{"compound": "HgTeO3(10-1)", "space_group": "P-1", "method": "r2SCAN meta-GGA", "adsorption energy of H2O on a metal or metalloid ion [eV]": -0.48, "adsorption energy of NH3 on a metal or metalloid ion [eV]": -0.54, "adsorption energy of H2O on a metal or metalloid ion less that of NH3 [eV]": 0.05}
{"compound": "Al2SnO5", "space_group": "Cmcm", "method": "PBE0", "volume [Å³/atom]": 10.9}